{"formula": "PdIn8Sn2", "sg": "C2/m", "xc": "DFT (r2SCAN)", "ρλ along the worst axis [×10⁻¹⁶ Ω m²]": 20.4}
{"formula": "TiTaNi", "sg": "Fmmm", "xc": "DFT (r2SCAN)", "ρλ along the worst axis [×10⁻¹⁶ Ω m²]": 12.8, "spin polarization P of the electric current [%]": 2}
{"formula": "SrNiBN", "sg": "#129", "xc": "DFT (r2SCAN)", "ρλ along the worst axis [×10⁻¹⁶ Ω m²]": 255}
{"formula": "V10Mn", "sg": "C2/m", "xc": "DFT (r2SCAN)", "ρλ along the worst axis [×10⁻¹⁶ Ω m²]": 12.7}